First-principles data

Formula & Symmetry & Case & Functional & Calculated smallest direct gap [eV] \\
\hline
Ga7AlTeSe7 & P3m1 & 2 GPa & GW (G₀W₀@r2SCAN) & 1.978 \\